| crystal | symmetry | system | method | remark | result |
|---|---|---|---|---|---|
| MgPdGa | P-62m | - | PET-OMAD-S (machine-learned potential) | - | formation energy -0.6 eV per atom |
| intermetallic ErPdCu4 | F-43m, no. 216 | platinum substitutional on palladium (PtPd), site fraction 1/4 | DFT-PBEsol | - | lattice constant a 6.950 Å; mean distance from the doped site to its 16 nearest neighbours 2.908 Å; change in volume per atom -0.155 % |
| intermetallic Fe2Pd6CuAg | Cm, no. 8 | - | PET-OMat-S (machine-learned potential) | - | bulk modulus 141 GPa |
| Sc8C3Se4O | R-3m | neutral Sc vacancy (next to 3 C), 32-atom cell, from the pure elements | DFT-HSE06 | doubtful: it includes the strain energy of another functional's geometry | formation energy 4.8 eV |
| intermetallic RuPtNiAl3(110) slab | P4mm, no. 99 | d_slab = 4.3 Å | DFT-r2SCAN | - | work function 4.9 eV |
| lutetium molybdenum oxide (Lu2MoO6) | I-42m, no. 121 | - | DFT-PBEsol | - | electron effective mass 2.48 electron masses |
| ordered Ga0.25Al0.75P0.75As0.25(11-20) slab | P3m1, no. 156 | d_slab = 7.8 Å | DFT-r2SCAN | - | surface energy 0.8 J/m² |
| TlMo2O2Cl7 | P-1, no. 2 | neutral molybdenum interstitial (Mo_{i}), 24-atom host supercell | DFT-r2SCAN | - | net spin moment of the cell 6 μB; largest spin moment on one atom 2.221 μB |
| intermetallic CaMg6Gd | P-6m2, no. 187 | - | DFT-r2SCAN | - | density of states within about 0.4 eV of the Fermi level 0.586 states/eV per atom; spin polarisation near the Fermi level -1.76 %; largest spin moment on one atom 7.514 μB |
| IrO2 | - | (100) film, about 9 Å thick, with S for the outermost O | DFT-PBEsol | - | work function 5.4 eV |
| Ga2NP | Cm, no. 8 | silicon substitutional on gallium (SiGa) (site 1 of 6), site fraction 1/12 | DFT (LDA) | doubtful: it includes the strain energy of another functional's geometry | substitution energy 0.3 eV |
| niobium silicide (Nb5Si3) | Fmmm, no. 69 | iridium substitutional on niobium (IrNb) (site 1 of 3), site fraction 1/20 | SevenNet-0 (machine-learned potential) | - | substitution energy -0.4 eV |
| AsSeCl | - | neutral Se-on-Cl antisite in a sheet, 36-atom cell | DFT-HSE06 | - | computed widest gap near the Fermi level 1.823 eV; computed gap between filled and empty levels 0.000 eV |
| Mg3Gd | Fm-3m | Ca substituting for Gd, 1 in 8 | DFT-r2SCAN | not the ground state | substitution energy 0.0 eV |
| Hf4AuGaN2 | P-6m2 | - | DFT-PBEsol | - | bulk modulus 179 GPa |
| Ta2NbRu4Co5 | Pm | neutral Ta vacancy (next to 6 Co and 6 Ru), 24-atom cell | DFT-PBEsol | - | density of states within about 0.4 eV of the Fermi level 1.316 states/eV per atom |
| ilmenite-type MgGeO3 | R-3 | (10-11) surface, 8.2 Å film | DFT-HSE06 | - | mean distance to the nearest neighbour 1.844 Å; distance between the film's outermost nuclei 7.710 Å; shortest distance between two atoms 1.726 Å |
| intermetallic MgGa2 | - | (0001) film, approximately 10 Å thick | LDA (VWN) | doubtful | density of states within about 0.2 eV of the Fermi level 0.447 states/eV per atom |
| Rb(001) slab | I4/mmm, no. 139 | d_slab = 10.7 Å | MS1 | doubtful: it includes the strain energy of another functional's geometry | surface energy 0.1 J/m² |
| TaNbCN | P3m1, no. 156 | - | DFT-PBEsol | - | elastic Debye temperature 615.8 K |
| EuTiO3Cl | C2/m | - | DFT-HSE06 | doubtful | computed band gap 3.2 eV |
| ordered WS1.5Te0.5 | P2/m, no. 10 | neutral tellurium antisite on the tungsten site (TeW) (next to 5 S and 1 Te), 24-atom host supercell | HSE06+D3(BJ) | - | computed gap between filled and empty levels 0.000 eV |
| CaMnOS | Cmc21 | (100) surface, 3.7 Å film | DFT-HSE06 | not the ground state | largest spin moment on one atom 4.069 μB |
| RbC2O2 | P-1, no. 2 | arsenic substitutional on carbon (AsC), site fraction 1/12 | SCAN | - | net spin moment of the cell 1 μB; largest spin moment on one atom 0.147 μB |